DFT results

## monoclinic PdAuAg4 in C2/m, #12, (1 0 0) surface, 17.0 Å film
DFT (PBEsol) results
surface energy: 1.21 J/m2

## rhombohedral Hf2Mn3Ge in R-3m, #166, neutral point defect V_Hf, 24-atom cell
DFT (r2SCAN) results
density of states within about 0.4 eV of the Fermi level: 0.872 states/eV per atom
spin polarisation near the Fermi level: -39.98 %
net spin moment of the cell: 31.64 μB
largest spin moment on one atom: 3.262 μB

## triclinic ordered In0.25Ga0.75P0.25Sb0.75 in P1, #1
PET-OMAD-S (machine-learned potential) results
shear modulus (Hill average): 24.54 GPa
Young's modulus (Hill average): 63.37 GPa
Poisson's ratio (Hill average): 0.291
Vickers hardness (empirical estimate): 3.705 GPa
longitudinal speed of sound in a polycrystal: 3.924 km/s
transverse speed of sound in a polycrystal: 2.129 km/s

## Co5Ni in P-62m, (10-10) surface, 3.7 Å film
DFT (PBEsol) results
net moment: 1.66 μB/atom